Simulation summary

SnMoS<sub>2</sub>Se<sub>2</sub>, ultrathin sheet by HSE06 hybrid DFT (remark: doubtful) => E<sub>vac</sub> − E<sub>F</sub> 5.65 eV
Bi<sub>3</sub>O<sub>4</sub> (bismuth oxide), ultrathin sheet by DFT (PBE) => E<sub>vac</sub> − E<sub>F</sub> 4.48 eV
MoTe<sub>2</sub> (molybdenum telluride), ultrathin sheet by DFT (PBEsol) => E<sub>vac</sub> − E<sub>F</sub> 4.57 eV
VS<sub>2</sub> (vanadium sulfide), ultrathin sheet, keeping the VSe<sub>2</sub> lattice by vdW-DF => E<sub>vac</sub> − E<sub>F</sub> 6.10 eV
Bi2Ga4Se6Te3, sheet by r2SCAN meta-GGA => E<sub>vac</sub> − E<sub>F</sub> 5.58 eV
GaSb (gallium antimonide), ultrathin sheet by r²SCAN+D4 (remark: doubtful) => E<sub>vac</sub> − E<sub>F</sub> 5.18 eV
WPI, ultrathin sheet, under an in-plane biaxial strain of +3% by r2SCAN meta-GGA (remark: doubtful) => E<sub>vac</sub> − E<sub>F</sub> 3.38 eV
PtMoSeTe3, sheet by r²SCAN+rVV10 (remark: doubtful) => E<sub>vac</sub> − E<sub>F</sub> 4.37 eV
HfVS<sub>2</sub>Se<sub>2</sub>, ultrathin sheet, +2% uniaxial strain along the shortest lattice vector, other dimensions fixed by DFT (PBEsol) (remark: doubtful) => E<sub>vac</sub> − E<sub>F</sub> 5.50 eV
HfTe<sub>2</sub> (hafnium telluride), ultrathin sheet by revPBE => E<sub>vac</sub> − E<sub>F</sub> 4.51 eV
Ti<sub>2</sub>STe<sub>2</sub>Se, ultrathin sheet, under an in-plane biaxial strain of -0.5% by DFT-LDA => E<sub>vac</sub> − E<sub>F</sub> 5.23 eV
YCI, ultrathin sheet by revPBE => E<sub>vac</sub> − E<sub>F</sub> 4.26 eV
SnSTe, ultrathin sheet by r2SCAN meta-GGA (remark: doubtful) => E<sub>vac</sub> − E<sub>F</sub> 5.12 eV
ZrRe<sub>2</sub>O<sub>8</sub> (zirconium rhenium oxide), ultrathin sheet by DFT (PBEsol) => E<sub>vac</sub> − E<sub>F</sub> 5.25 eV
TiTaS2Te2, sheet, +1% biaxial strain in its plane by DFT (PBEsol) => E<sub>vac</sub> − E<sub>F</sub> 4.74 eV
NbWSe<sub>4</sub> (niobium tungsten selenide), ultrathin sheet by r2SCAN meta-GGA => E<sub>vac</sub> − E<sub>F</sub> 5.50 eV
AlPSe2Te2, sheet by HSEsol (remark: doubtful: this k-mesh is coarse for a metal) => E<sub>vac</sub> − E<sub>F</sub> 5.37 eV
MoReTe4, sheet by DFT (PBEsol) => E<sub>vac</sub> − E<sub>F</sub> 4.39 eV
HfVSe<sub>4</sub> (hafnium vanadium selenide), ultrathin sheet by HSEsol (remark: doubtful: this k-mesh is coarse for a metal) => E<sub>vac</sub> − E<sub>F</sub> 5.89 eV
Re2SeS3, sheet by DFT-LDA (remark: doubtful) => E<sub>vac</sub> − E<sub>F</sub> 4.52 eV
MnOBr, ultrathin sheet by DFT (PBEsol) => E<sub>vac</sub> − E<sub>F</sub> 5.56 eV
C, ultrathin sheet, under an in-plane biaxial strain of -1.2% by DFT (PBEsol) (remark: doubtful) => E<sub>vac</sub> − E<sub>F</sub> 4.21 eV
NbS2, sheet, on the lattice of NbSe2 by DFT (PBEsol) => E<sub>vac</sub> − E<sub>F</sub> 6.19 eV
HfZrSn<sub>2</sub>Se<sub>8</sub> (hafnium zirconium tin selenide), ultrathin sheet, -1.2% uniaxial strain along the shortest lattice vector by DFT (PBEsol) => E<sub>vac</sub> − E<sub>F</sub> 5.72 eV
ZrSnSe4, sheet, -0.75% biaxial strain in its plane by r2SCAN meta-GGA => E<sub>vac</sub> − E<sub>F</sub> 6.11 eV
GeZrBi2Br2, sheet by vdW-DF-cx => E<sub>vac</sub> − E<sub>F</sub> 4.42 eV
HfMoTe<sub>4</sub> (hafnium molybdenum telluride), ultrathin sheet by PW91 => E<sub>vac</sub> − E<sub>F</sub> 5.16 eV
HfZrTe2Se2, sheet, +0.8% biaxial strain in its plane by DFT (PBE) => E<sub>vac</sub> − E<sub>F</sub> 4.80 eV
SrHfTe<sub>6</sub> (strontium hafnium telluride), ultrathin sheet by DFT (PBEsol) (remark: doubtful) => E<sub>vac</sub> − E<sub>F</sub> 5.06 eV
GaSbTe<sub>3</sub>, ultrathin sheet by DFT (PBEsol) => E<sub>vac</sub> − E<sub>F</sub> 4.96 eV
VSnS<sub>4</sub> (vanadium tin sulfide), ultrathin sheet, under an in-plane biaxial strain of -2% by r2SCAN meta-GGA => E<sub>vac</sub> − E<sub>F</sub> 6.09 eV
FeBr<sub>2</sub> (iron bromide), ultrathin sheet, under an in-plane biaxial strain of +4% by DFT (PBEsol) => E<sub>vac</sub> − E<sub>F</sub> 5.26 eV